BaCuIn2 (Cmcm) by r2SCAN meta-GGA -> colour CIELAB (L*) 76, colour CIELAB (a*) 0.00, colour CIELAB (b*) -1, colour CIELAB (C*) 1
monoclinic VTeI (#11) by r2SCAN+rVV10 -> formation energy -0.64 eV/atom